Simulation summary

According to PBEsol at r2SCAN's lattice, a N–H defect pair (N_O–H_i) in cuprite (Cu2O) (charge 0, Cs symmetry, local vibrational mode: the highest of 5, mainly a stretch of N-H) (remark: the structure may be metastable in r2SCAN) has a harmonic vibrational frequency of 2821 cm⁻¹.
At the PBEsol on HSE06 geometries level, a La–N defect pair (La_Zr–N_O) in monoclinic ZrO2 (charge +1, spin 1/2, on the O site with 3 Zr at a mean 2.09 Å, about C1 symmetry, nucleus: Zr with 6 O at 2.06 to 2.29 Å and 1 N at 2.31 Å, 2.31 Å from the atom with the most spin) shows a quadrupolar coupling constant of ⁹¹Zr of 34.1 MHz and a spin density integrated over the atom's Voronoi cell of -0.005 electrons.
According to r2SCAN with a full core hole, an O atom (neighbours Zn at 1.88 Å (which has 3 O), Zn at 1.99 Å (4 O), In at 2.22 Å (5 O), In at 2.39 Å (6 O); 2.98 Å from the defect) at an O vacancy (charge +2; the missing O was bonded to 1 Ga and 2 Zn; nearest metals Zn at 2.1 Å, Zn at 2.3 Å, Ga at 2.9 Å, Zn at 3.1 Å and Zn at 3.2 Å) in a-InGaZnO (In:Ga:Zn = 1:1:4) (remark: such values missed their lab check; a learned potential made the glass) has an O K-edge absorption onset shift relative to the same atom without the defect of 0.09 eV and a change in oxygen K-edge X-ray absorption centroid energy from that of the same atom without the defect of 0.10 eV.
According to G0W0@ωB97X-D3(BJ)//ωB97X-D3(BJ), gaseous Ni(EtCp)H (name: (ethylcyclopentadienyl)hydridonickel) (remark: not checked against measurements) has a binding energy of occupied level 7 counted down from the HOMO, degenerate levels counted once of 10.0 eV, a binding energy of occupied level 8 counted down from the HOMO, degenerate levels counted once of 10.8 eV, a binding energy of occupied level 9 counted down from the HOMO, degenerate levels counted once of 11.2 eV, a binding energy of occupied level 10 counted down from the HOMO, degenerate levels counted once of 11.7 eV, a binding energy of occupied level 11 counted down from the HOMO, degenerate levels counted once of 11.8 eV and a binding energy of occupied level 12 counted down from the HOMO, degenerate levels counted once of 11.9 eV.